DFT results

With r2SCAN meta-GGA, we obtain for a two-dimensional crystal of Sb2Se3 a valence band maximum below the vacuum level of 5.30 eV.
With HSEsol, we obtain for a two-dimensional crystal of zinc chloride (ZnCl2) a valence band maximum below the vacuum level of 8.76 eV.
With r2SCAN meta-GGA, we obtain for a two-dimensional crystal of GaInSSe (+0.75% biaxial strain in its plane) (remark: doubtful) a valence band maximum below the vacuum level of 5.72 eV.
Calculations on a two-dimensional crystal of cobalt iodide (CoI2) with MS2 yield a valence band maximum below the vacuum level of 5.82 eV.
With GGA-PBEsol, we obtain for a two-dimensional crystal of titanium tin selenide (TiSn2Se6) (+1% biaxial strain in its plane) a valence band maximum below the vacuum level of 5.75 eV.
With WC, we obtain for a two-dimensional crystal of tin selenide (SnSe) (+1.5% biaxial strain in its plane) a valence band maximum below the vacuum level of 4.39 eV.
Calculations on a two-dimensional crystal of MoWS3Se with r2SCAN meta-GGA (remark: doubtful) yield a valence band maximum below the vacuum level of 6.06 eV.
Calculations on a sheet of GeBiSbTe4 (+1.2% biaxial strain in its plane) with r2SCAN meta-GGA (remark: doubtful) yield a valence band maximum below the vacuum level of 5.42 eV.
With TASK, we obtain for a two-dimensional crystal of hafnium zirconium titanium selenide (HfZrTi2Se8) (+0.5% uniaxial strain in its plane, at right angles to a shortest lattice vector) a valence band maximum below the vacuum level of 5.70 eV.
With HISS, we obtain for a two-dimensional crystal of hafnium titanium sulfide (Hf3TiS8) (+3% biaxial strain in its plane) a valence band maximum below the vacuum level of 7.54 eV.
Calculations on a two-dimensional crystal of cadmium iodide (CdI2) with BLYP yield a valence band maximum below the vacuum level of 6.36 eV.
Calculations on a two-dimensional crystal of Ge3TeSeS4 (on the lattice of Sn3TeSeS4) with rSCAN (remark: doubtful) yield a valence band maximum below the vacuum level of 6.38 eV.
Calculations on a sheet of Pt3S2Te2Se2 with r2SCAN meta-GGA yield a valence band maximum below the vacuum level of 5.34 eV.
Calculations on a two-dimensional crystal of SnGeBi4Se8 (+1% biaxial strain in its plane) with HSE06+D3(BJ) (remark: doubtful: the run may have ended in a false, metastable or unconverged electronic or spin state) yield a valence band maximum below the vacuum level of 6.04 eV.
With r2SCAN meta-GGA, we obtain for a sheet of ZrSnSSe3 (+1% uniaxial strain in its plane, at right angles to a shortest lattice vector) a valence band maximum below the vacuum level of 6.22 eV.
With vdW-DF-cx, we obtain for a two-dimensional crystal of SnGeSe4 a valence band maximum below the vacuum level of 5.81 eV.
With r2SCAN meta-GGA, we obtain for a two-dimensional crystal of ScGeBiTe4 (+1% biaxial strain in its plane) (remark: doubtful) a valence band maximum below the vacuum level of 6.06 eV.
With GGA-PBEsol, we obtain for a two-dimensional crystal of tin sulfide (SnS2) a valence band maximum below the vacuum level of 6.75 eV.
Calculations on a two-dimensional crystal of PbFBr (on the lattice of PbFI) with r2SCAN meta-GGA yield a valence band maximum below the vacuum level of 7.45 eV.
Calculations on a two-dimensional crystal of SnGeS3 with r2SCAN meta-GGA yield a valence band maximum below the vacuum level of 5.99 eV.
Calculations on a two-dimensional crystal of Sn4Se3Te (+1.5% biaxial strain in its plane) with GGA-PBEsol yield a valence band maximum below the vacuum level of 4.29 eV.
Calculations on a two-dimensional crystal of Ge2Bi2S5 (on the lattice of Ge2Bi2Se5) with GGA-PBEsol yield a valence band maximum below the vacuum level of 5.88 eV.
With HSEsol, we obtain for a sheet of Zr2S3Se a valence band maximum below the vacuum level of 6.72 eV.
Calculations on a two-dimensional crystal of tin zinc selenide (SnZnSe2) (+3.6% biaxial strain in its plane) with DFT-LDA (remark: doubtful) yield a valence band maximum below the vacuum level of 5.75 eV.